Calculated properties

According to HISS, fluorine substituting for oxygen in amorphous indium gallium zinc oxide (In:Ga:Zn = 2:3:1) (where the host O atom was bonded to Ga at 1.88 and 2.02 Å, to Zn at 2.12 Å and to In at 2.22 Å) (remark: a learned potential made the glass; not checked against measurements; one site in one model) has a (+/−) transition level below the conduction band of -0.59 eV. At the HSE06 level, self-trapped holes (a peroxide at charge +2) in amorphous InGaZnO4 of low density (4.75 g/cm³) (on atoms within a few Å of an O site at the top of the valence band, originally bonded to Zn at 1.85 Å, Zn at 1.91 Å, In at 2.08 Å) (remark: a learned potential made the glass; not checked against measurements, and a related check on crystals missed; one site in one model; includes a lasting rearrangement of the glass) shows a (2+/0) transition level below the conduction band of 2.06 eV and a (2+/0) transition level above the valence band of 0.65 eV. According to HSE06 (relaxed in HSE06), N on O's site in amorphous In-Ga-Zn oxide (In:Ga:Zn = 1:1:2) (at an O site originally bonded to Ga at 1.86 Å, Ga at 1.88 Å, Zn at 1.99 Å) (remark: a learned potential made the glass; not checked against measurements, and a related check on crystals missed; the RPA puts such levels lower in energy; one site in one model; includes a lasting rearrangement of the glass) has a (+/−) transition level below the conduction band of 1.22 eV. At the DD-PBE0 level, F_O in a-In₂O₃ (O site originally coordinated by four In atoms at 2.12, 2.12, 2.18 and 2.25 Å) (remark: a learned potential made the glass; not checked against measurements; one site in one model; the ion has left its site, so it's more like an interstitial near a neutral vacancy) shows a (+/−) transition level below the conduction band of -1.16 eV.